r2SCAN+rVV10 run on Co(0001) on HfO2(001) (baddeleyite structure) (remark: this method failed a lab check: a work of adhesion's change between two substrates) finished: work of separation (WoS) = 1.57 J/m², min(W_sep, 2γ_metal) = 1.57 J/m², θc = 113 degrees
r2SCAN+rVV10 run on Cmcm YSi(010)/P63/mmc V2GaC(0001) junction finished: work of interfacial separation = 2.61 J/m², minimum atom–atom distance between film and substrate = 2.50 Å, contact potential difference = -2.41 eV